Crystal & Symmetry & Case & Theory & Result \\
\hline
tetragonal Mg$_2$HfZrCo$_2$Ga$_2$ & #115 & on the lattice of Mg2HfZrRh2Ga2 & PBEsol+SOC & density of electronic states g(E) within roughly 0.2 eV on either side of the Fermi level 0.749 states/eV per atom; largest local magnetic moment (spin contribution) 0.823 μB; largest absolute orbital contribution to an atom's magnetic moment 0.075 μB \\
orthorhombic ordered LaP$_{0.2}$As$_{0.8}$ & #71 & - & MS-PBEl & density of electronic states g(E) within roughly 0.2 eV on either side of the Fermi level 0.056 states/eV per atom \\
tetragonal AgCu$_3$Sn$_3$ & #107 & - & HSE12s & density of electronic states g(E) within roughly 0.2 eV on either side of the Fermi level 0.331 states/eV per atom \\
trigonal ZrTaNb & #156 & -3.6% biaxial strain in the (0001) plane & TPSS & density of electronic states g(E) within roughly 0.2 eV on either side of the Fermi level 1.289 states/eV per atom; Fermi-surface average of v$_F$ 3.131 10⁵ m/s; strain energy 37.36 meV/atom; mean biaxial stress (tension positive) -8.309 GPa \\
Al & Im-3m & at 5 GPa & GGA-PBEsol & density of electronic states g(E) within roughly 0.2 eV on either side of the Fermi level 0.404 states/eV per atom; Fermi-surface average of v$_F$ 16.09 10⁵ m/s \\
SbPS & P4/nmm & - & rVV10 & density of electronic states g(E) within roughly 0.2 eV on either side of the Fermi level 0.280 states/eV per atom \\
rhombohedral PdSnBi & #166 & - & r2SCAN+D3(BJ) & density of electronic states g(E) within roughly 0.2 eV on either side of the Fermi level 0.440 states/eV per atom \\
Rh2Ni & C2/m & on the lattice of Co2Ni & r²SCAN & density of electronic states g(E) within roughly 0.2 eV on either side of the Fermi level 1.023 states/eV per atom; spin polarization near the Fermi level -18.56 %; largest local magnetic moment (spin contribution) 0.598 μB \\
rhombohedral Sc$_4$CoPd$_2$Zn & #166 & - & LDA & density of electronic states g(E) within roughly 0.2 eV on either side of the Fermi level 0.655 states/eV per atom \\
tetragonal TaNi$_4$Al$_5$ & #123 & +1% biaxial strain in the (001) plane & rMS-RPBEl & density of electronic states g(E) within roughly 0.2 eV on either side of the Fermi level 0.412 states/eV per atom; strain energy 1.369 meV/atom; mean biaxial stress (tension positive) 2.109 GPa \\
B2 uranium monobismuthide & - & - & r²SCAN & density of electronic states g(E) within roughly 0.2 eV on either side of the Fermi level 0.672 states/eV per atom; Fermi-surface average of v$_F$ 2.525 10⁵ m/s; spin polarization near the Fermi level 61.24 %; arithmetic mean of the Voigt and Reuss shear moduli 21.81 GPa; Young's modulus E in the Hill approximation 59.21 GPa; elastic stiffness coefficient c$_{11}$ 91.82 GPa \\
monoclinic Ba$_2$Zn$_2$Pb & #15 & - & r2SCAN+SOC & density of electronic states g(E) within roughly 0.2 eV on either side of the Fermi level 0.601 states/eV per atom \\